DFT-PBEsol gives Zn4Si3GeO12 in P-1, #2 an average volume per atom of 8.6 Å^3/atom.
SevenNet-0 (machine-learned potential) predicts that Pd10CdNi in C2/m, #12 has an average volume per atom of 15.5 Å^3/atom.
DFT (r2SCAN) gives Cr3MnO8 in Cm, #8 an average volume per atom of 10.8 Å^3/atom.
PET-MAD-S 1.6 (machine-learned potential) predicts that Cd2SnSe4 in Fmm2, #42 has an average volume per atom of 29.9 Å^3/atom.
r²SCAN+D3(BJ) gives SnPt2S2Se4 in C2/m an average volume per atom of 22.1 Å^3/atom.
DFT-PBEsol gives Sc2GaF9 in P-3m1 (remark: doubtful: two programs disagree under PBEsol) an average volume per atom of 15.3 Å^3/atom.
DFT (r2SCAN) predicts that Ba3SrSe3Te in Pmmm, #47 has an average volume per atom of 37.1 Å^3/atom.
r²SCAN+D3(BJ)-ATM predicts that CaMg6Zn6 in P6/mmm, #191 has an average volume per atom of 18.3 Å^3/atom.